Calculated properties

* MgBa₂As₂ (space group Cmc2₁): DFT (PBEsol) incompressibility 38 GPa
* NaZr2AsTe2 (space group R-3m), (11-20) surface, 7.9 Å film: DFT (r2SCAN) γ_surf 0.78 J m-2